Q: What does DFT (r2SCAN) give for wurtzite GaN with Lu on 33.3% of the cation sites ((0001) film at -3% biaxial strain, one quasi-random Ga32Lu16N48 cell, single domain) (remark: not checked against measurements)?
A: The elastic constant C11 is 279 GPa, the elastic constant C12 is 148 GPa, the elastic constant C13 is 126 GPa, the elastic constant C33 is 283 GPa and the elastic constant C44 is 52 GPa.

Q: What does r²SCAN+rVV10 give for wurtzite AlN alloyed with Y at 16.7% of the cation sites ((0001) film at -2% biaxial strain, one quasi-random Al40Y8N48 cell, single domain) (remark: not checked against measurements)?
A: The elastic constant C11 is 338 GPa, the elastic constant C12 is 159 GPa, the elastic constant C13 is 125 GPa, the elastic constant C33 is 330 GPa and the elastic constant C44 is 84 GPa.

Task: estimate the DFT (r2SCAN) result for wurtzite Al0.67Sc0.33N alloyed with Y at 16.7% of the cation sites ((0001) film at +1% biaxial strain, one quasi-random Al24Sc16Y8N48 cell, single domain) (remark: not checked against measurements).
Answer: elastic constant C11 250 GPa, elastic constant C12 141 GPa, elastic constant C13 124 GPa, elastic constant C33 158 GPa and elastic constant C44 102 GPa

Q: What does hybrid DFT (HSE06) give for polar orthorhombic HfO2 (space group 29) with cation-site Pr at 12.5% and compensating O vacancies on 3.12% of the O sublattice (stress-free, one quasi-random Hf28Pr4O62 cell, single domain, axis 1 the long one and 3 along the polarization as counted from fluorite) (remark: not checked against measurements; the polar phase is strongly distorted)?
A: The elastic constant C11 is 278 GPa, the elastic constant C22 is 393 GPa, the elastic constant C33 is 378 GPa, the elastic constant C23 is 128 GPa, the elastic constant C13 is 74 GPa and the elastic constant C12 is 112 GPa.